First-principles data

HSE06-D3(BJ)//r2SCAN+rVV10 gives the etch step (*O)2Si(CH3)2 + HF(g) → (*O)SiF(CH3)2 + *OH (HF breaking the Si-O back bond) on a-SiO2 with 4.1 Si-CH3 groups/nm² (Si center, neighbors before reaction O (1.64 Å), O (1.65 Å), C (1.84 Å) and C (1.85 Å), scission of the 1.65 Å bond, 1.45 nm² cell) (remark: may include the release of crowding strain; one patch of a glass that a learned potential made; one site of one small amorphous model) a computed band gap of the thin slab with adsorbed products, including surface states of 7.13 eV.
HSE06-D3(BJ)//r2SCAN+rVV10 gives the etch step Cl2(g) → Cl (on a further Si) + Cl (on a further Si), with the surface's Si-Si parted (the first reaction of Cl2 near the Si-Si back bond of (*Si)SiF3; once the site has reacted with 2 F2) on Si(100)-(2×1), with one F on each dimer atom (1.18 nm² cell) (remark: its k-points omit Γ, so the gap may be too wide) a computed initial thin-slab band gap including surface states of 2.08 eV, a highest occupied orbital energy of the initial slab on the absolute vacuum scale of -7.27 eV, an E_LUMO − E_vac of the slab before reaction of -5.18 eV, a computed energy gap E_g of the thin slab with its surface states at the transition state of 1.85 eV and a computed band gap of the thin slab with adsorbed products, including surface states of 2.14 eV.